{"compound": "CsIOF₄", "space_group": "Pnma, #62", "system": "holes in the valence band", "method": "r2SCAN + spin-orbit coupling", "remark": "The holes are so heavy that they may hop rather than move in bands, which the calculation assumes", "peak τ-scaled power factor σS²/τ at 300 K [×10¹⁰ W/(m K² s)]": 4.9, "peak τ-scaled power factor σS²/τ at 600 K [×10¹⁰ W/(m K² s)]": 4.7, "peak τ-scaled power factor σS²/τ at 900 K [×10¹⁰ W/(m K² s)]": 4.2}
{"compound": "BaAgAlF6", "space_group": "P312", "system": "electrons", "method": "r2SCAN + spin-orbit coupling", "peak τ-scaled power factor σS²/τ at 300 K [×10¹⁰ W/(m K² s)]": 3.3, "peak τ-scaled power factor σS²/τ at 600 K [×10¹⁰ W/(m K² s)]": 9.1, "peak τ-scaled power factor σS²/τ at 900 K [×10¹⁰ W/(m K² s)]": 16}
{"compound": "yttrium silver telluride YAg₃Te₃", "space_group": "R-3, #148", "system": "holes in the valence band", "method": "HSE06 + spin-orbit coupling", "maximum power factor divided by relaxation time at 300 K with a Seebeck coefficient magnitude of at least 100 μV/K [×10¹⁰ W/(m K² s)]": 2.0}
{"compound": "Na₃BO₃", "space_group": "P2₁/c, #14", "system": "holes in the valence band", "method": "r2SCAN + spin-orbit coupling", "remark": "The holes are so heavy that they may hop rather than move in bands, which the calculation assumes", "peak τ-scaled power factor σS²/τ at 300 K [×10¹⁰ W/(m K² s)]": 6.8, "peak τ-scaled power factor σS²/τ at 600 K [×10¹⁰ W/(m K² s)]": 7.7, "peak τ-scaled power factor σS²/τ at 900 K [×10¹⁰ W/(m K² s)]": 6.7}
{"compound": "GaTe", "space_group": "R-3m", "system": "holes", "method": "r2SCAN + spin-orbit coupling", "remark": "The undoped crystal's own electrons and holes change the coefficient by 10 μV/K or more up to 10¹⁸ per cm³ at 600 K and up to 10¹⁹ at 900 K, and the second set's often at heavier doping and lower temperature too. Those values, of which some even have their sign reversed, hang on the gap, and on giving electrons and holes the same relaxation time. r2SCAN usually makes a gap too narrow. HSE06 gives these bands a gap of 0.70 eV", "peak τ-scaled power factor σS²/τ at 300 K [×10¹⁰ W/(m K² s)]": 2.9, "peak τ-scaled power factor σS²/τ at 600 K [×10¹⁰ W/(m K² s)]": 8.0, "peak τ-scaled power factor σS²/τ at 900 K [×10¹⁰ W/(m K² s)]": 14}
{"compound": "HfNb(PO₄)₃", "space_group": "R3c, #161", "system": "electron transport", "method": "r2SCAN + spin-orbit coupling", "peak τ-scaled power factor σS²/τ at 300 K [×10¹⁰ W/(m K² s)]": 11, "peak τ-scaled power factor σS²/τ at 600 K [×10¹⁰ W/(m K² s)]": 9.3, "peak τ-scaled power factor σS²/τ at 900 K [×10¹⁰ W/(m K² s)]": 7.8}
{"compound": "palladium tin silicide Pd₅SnSi", "space_group": "P4/mmm, #123", "system": "electron transport", "method": "r2SCAN + spin-orbit coupling", "remark": "The undoped crystal's own electrons and holes change the coefficient by 10 μV/K or more up to 10²¹ per cm³ at 300 K, up to 10²¹ at 600 K and up to 10²¹ at 900 K, and the second set's often at heavier doping and lower temperature too. Those values, of which some even have their sign reversed, hang on the overlap, and on giving electrons and holes the same relaxation time", "peak τ-scaled power factor σS²/τ at 300 K [×10¹⁰ W/(m K² s)]": 0.033, "peak τ-scaled power factor σS²/τ at 600 K [×10¹⁰ W/(m K² s)]": 0.11, "peak τ-scaled power factor σS²/τ at 900 K [×10¹⁰ W/(m K² s)]": 0.38}
{"compound": "gold aluminum sulfide AuAlS₂", "space_group": "R-3m, #166", "system": "electron transport", "method": "HSE06 + spin-orbit coupling", "peak τ-scaled power factor σS²/τ at 300 K [×10¹⁰ W/(m K² s)]": 8.4, "peak τ-scaled power factor σS²/τ at 600 K [×10¹⁰ W/(m K² s)]": 22, "peak τ-scaled power factor σS²/τ at 900 K [×10¹⁰ W/(m K² s)]": 40}
{"compound": "silver indium gallium telluride Ag₂InGaTe₄", "space_group": "I-42m, #121", "system": "electron transport", "method": "HSE06 + spin-orbit coupling", "peak τ-scaled power factor σS²/τ at 300 K [×10¹⁰ W/(m K² s)]": 3.6, "peak τ-scaled power factor σS²/τ at 600 K [×10¹⁰ W/(m K² s)]": 13, "peak τ-scaled power factor σS²/τ at 900 K [×10¹⁰ W/(m K² s)]": 25}
{"compound": "CaSb₂O₄", "space_group": "C2/m, #12", "system": "holes in the valence band", "method": "HSE06 + spin-orbit coupling", "maximum power factor divided by relaxation time at 600 K with a Seebeck coefficient magnitude of at least 100 μV/K [×10¹⁰ W/(m K² s)]": 16}
{"compound": "indium niobium oxide InNbO₃", "space_group": "R-3, #148", "system": "electron transport", "method": "HSE06 + spin-orbit coupling", "peak τ-scaled power factor σS²/τ at 300 K [×10¹⁰ W/(m K² s)]": 35, "peak τ-scaled power factor σS²/τ at 600 K [×10¹⁰ W/(m K² s)]": 46, "peak τ-scaled power factor σS²/τ at 900 K [×10¹⁰ W/(m K² s)]": 50}
{"compound": "Cu₃AsO₄", "space_group": "P-43m, #215", "system": "holes in the valence band", "method": "HSE06 + spin-orbit coupling", "peak τ-scaled power factor σS²/τ at 300 K [×10¹⁰ W/(m K² s)]": 19, "peak τ-scaled power factor σS²/τ at 600 K [×10¹⁰ W/(m K² s)]": 32, "peak τ-scaled power factor σS²/τ at 900 K [×10¹⁰ W/(m K² s)]": 33}